Simulation summary

the gas-phase reaction Hf(OtBu)4 + HF → HfF(OtBu)3 + tBuOH by transition-state theory on ωB97M(2)//PBE0-D3(BJ) (remark: not checked against measurements; the saddle lies below the separated products; the reactants first form a complex; the barrier from the reactants' complex may be much higher) -> log10 of the pseudo-first-order rate constant in s⁻¹ at 100 Pa of co-reactant and 200 °C 5.4, log10 of the pseudo-first-order rate constant in s⁻¹ at 100 Pa of co-reactant and 300 °C 4.6, log10 of the pseudo-first-order rate constant in s⁻¹ at 100 Pa of co-reactant and 400 °C 4.0
hydroxylated (-111) face of monoclinic-phase HfO2 bearing 2.3 terminal and 2.3 bridging OH groups per square nanometer, surface O atom (bonded to 3 Hf; 1.7 Å below the surface's top heavy atom; one of 3 alike) by PBEsol ΔSCF on r2SCAN+rVV10 geometries (remark: its lab check passed, but had no case like this) -> O 1s CEBE (vs. vacuum, calibrated to one measured line) 535.24 eV, ΔBE(O 1s) vs. the substrate peak -0.11 eV
cubic BAs (F-43m), Sn on As's site, charge -1, no free-carrier scattering, 1e20 defects/cm³ by PBEsol (partly with r2SCAN force constants) + T-matrix and Boltzmann transport (remark: the same calculation in r2SCAN missed its lab check on dopants that give free carriers) -> mean inverse phonon lifetime at 1.5 THz from the defect mass difference alone 0.099 ns⁻¹, mean inverse phonon lifetime at 2 THz from the defect mass difference alone 0.37 ns⁻¹, mean inverse phonon lifetime at 3 THz from the defect mass difference alone 3.6 ns⁻¹, mean inverse phonon lifetime at 4 THz from the defect mass difference alone 31 ns⁻¹, mean inverse phonon lifetime at 6 THz from the defect mass difference alone 22 ns⁻¹, mean inverse phonon lifetime at 8 THz from the defect mass difference alone 26 ns⁻¹
the reaction 2 NH* → NH2* + N* on Hf/N-terminated HfN(100) by harmonic transition-state theory on rev-vdW-DF2 (remark: this method missed its lab check on barriers; the program warned about an electronic state; a lower minimum lies just before the saddle) -> log10(k_f/s⁻¹) at 200 °C, per site at unit coverages 5.0, log10(k_f/s⁻¹) at 300 °C, per site at unit coverages 6.1, log10(k_f/s⁻¹) at 400 °C, per site at unit coverages 6.9
Ge (Fd-3m), under uniaxial tension along [211], all other stress components relaxed by r2SCAN meta-GGA -> dilatation at 1% applied strain in tension 0.6 %, dilatation at 2.5% applied strain in tension 1.6 %, dilatation at 5% applied strain in tension 3.3 %, dilatation at 7.5% applied strain in tension 5.1 %, dilatation at 10% applied strain in tension 6.8 %, dilatation at 12.5% applied strain in tension 8.5 %
a Ta vacancy in a stack of amorphous HfO2 between TaN(001) electrodes, in the electrode's outer plane at interface 1, at a site bonded to 5 N + 1 O, 8.0×10¹³ per cm² by HSE06 hybrid DFT (remark: one site in one model; the oxide holds a little charge at the Fermi level; only its sign was checked against measurements) -> Δφ_bn (positive if EWF rises) 0.15 eV
polar orthorhombic ZrO2 (S.G. 29, Pca21), 3.12% O site vacancies, uncompensated, (001) thin film biaxially strained by 0%, Zr32O62 simulation cell by DFT (PBEsol) (remark: not checked against measurements) -> computed energy band gap (counting any defect levels) 1.3 eV
Ti substituting for Si at the coincidence interface of C54 TiSi2(001) with Ta-terminated WC-type TaN(0001), antisite coverage of one per 1.38 nm², surface unit cells matched 7:19, relative rotation 4.2°, -1.2% and -1.8% strain on TaN, a < b < c setting by RPBE (remark: not checked against measurements; an idealized interface, with no sites tried inside the TaN; the antisite atom relaxes over 1 Å off that site) -> solute binding energy at the most stable site relative to a substitutional site in bulk TiSi2, negative if bound -0.91 eV
a-In–Ga–Zn–O with cation ratio In:Ga:Zn = 3:1:1, O atom (of a hydroxyl; neighbours In at 2.12 Å (which has 5 O), In at 2.31 Å (6 O); H at 0.979 Å; 0.98 Å from the defect) at interstitial H (charge +1; as a hydroxyl; nearest metals In at 2.5 Å, Ga at 2.6 Å, In at 2.7 Å, In at 2.7 Å and In at 2.8 Å), 1 eV broadening, energies calibrated against the measured ZnO peak by r2SCAN with a full core hole (remark: such values missed their lab check; a learned potential made the glass) -> O K-edge onset energy (σ = 0.25 Mb) 532.79 eV, centroid energy of the O K-edge absorption spectrum between 528 and 548 eV 539.00 eV, position of the 1st of 2 absorption peaks at the O K edge 535.0 eV, energy of the 2nd of 2 peaks in the O K-edge XANES 538.0 eV
the reaction CH3NH2* → CH3NH* + H* on Al/Sc-terminated Al3Sc(111) by rev-vdW-DF2 -> N-H bond length in the transition state (breaking bond) 1.60 Å, imaginary frequency of the transition state (magnitude, rigid slab) 973 cm⁻¹, q_Bader(ads) at the TS -0.79 e, zero-point energy correction to the forward activation energy -0.25 eV
organosilicate glass (SiCOH) with 25% of its bridges as Si-CH2-Si (Si32C16O48H32 model), reaction Si-O + H2O → Si-OH + H-O of one molecule with one Si-O bond, at one 1.62 Å bond picked for a low product, with the attacked Si bonded to 4 O, and the leaving O to 2 Si at an angle of 162° to the bond, in the product by r2SCAN+rVV10 (remark: the glass is a bond-switching model) -> partial charge of the attacked silicon from Bader analysis 3.26 e, net atomic charge of the leaving O from Bader analysis -1.49 e, Bader charge on the O atom of the molecule -1.50 e, q_Bader(transferred H) 0.68 e
a Si dangling bond (backed by one Ge, one O and one Si) near the interface of HfO2/SiO2 on Si0.75Ge0.25(001) strained to Si, 0.6 Å into the Si0.75Ge0.25 from interface 1, the upper (001) face of Si0.75Ge0.25 against SiO2, total charge 0, reaction: Si-H + NH3 → Si-NH2 + H2 by HISS (remark: one path at one site in one model; the molecule starts bonded to another atom; an end point may not be fully relaxed; the path dips below its end; the products have a lower arrangement; not checked against measurements) -> reaction energy 2.83 eV